DFT results

Compound	Symmetry	Case	Method	Result
rhombohedral MgGa₂O₄	R3m, No. 160	-	MACE-MPA-0+D3(BJ) (machine-learned potential)	energy difference ΔE with respect to the Fd-3m phase 12.31 meV atom⁻¹
monoclinic ordered Sn₀.₃₇₅Si₀.₁₂₅Ge₀.₅	Cm, No. 8	-1% biaxial strain in the (001) plane	GGA-PBEsol	calculated band gap 0.00 eV
monoclinic Pb₂SO₅	C2/m, No. 12	-	r²SCAN	calculated band gap 3.58 eV
monoclinic CoCu	Cm, No. 8	-	GGA-PBEsol	enthalpy of formation 0.14 eV atom⁻¹